VHfS2Te2 (#10), nanosheet, 1 monolayer; r2SCAN; electron work function 5.26 eV
hP12-WB2, substitutional Au impurity at the W site (Au_W), substitution level 1/16; PET-OMat-S (machine-learned potential); energy of substitution 3.74 eV
(0 1 0)-oriented Ti2N2S surface (#36), thickness t = 5.9 Å; HSE06; IP 6.04 eV
(1 0 0)-oriented FeLaSi2 surface (#63), thickness t = 4.1 Å; PBEsol; average DOS within approximately ±0.2 eV of the Fermi level 0.912 states/eV per atom
Zn5PtLa6 (#65); HSE06 (remark: doubtful: it includes the strain energy of another functional's geometry); formation energy from the elements -0.48 eV atom⁻¹
ScNi9Ge2 (P4/mmm), Sn substituting for Ge, 1 in 8; HSE06; energy of substitution 0.45 eV
PtIr (#141); PBEsol; formation energy from the elements 0.07 eV atom⁻¹
AlFe2Mn (#139), substitutional Mg impurity at the Mn site (Mg_Mn), substitution level 1/8; PBEsol+DMFT; maximum dynamically screened moment of a d shell in the paramagnetic state 2.355 μB; largest instantaneous d-shell moment m_inst 2.814 μB
CsClF2 (#166), neutral missing Cl atom (V_Cl), periodic cell with 32 atoms; WC; M_tot per cell 1 μB; largest atomic spin magnetic moment 0.214 μB
Li2PtH6 (Fm-3m), Fe substituting for Pt, 1 in 8; r2SCAN; lattice parameter a 6.678 angstrom; average bond length at the dopant site (6 nearest neighbors) 1.566 angstrom; relative variation of the volume per atom -0.564 %
Cd2Mg2KAs3 (#166); HSE06; computed largest E_g near the Fermi energy 0.862 eV; computed gap between the highest occupied and lowest unoccupied levels 0.862 eV
In2SnS (I-42d); PBEsol; B_0 42 GPa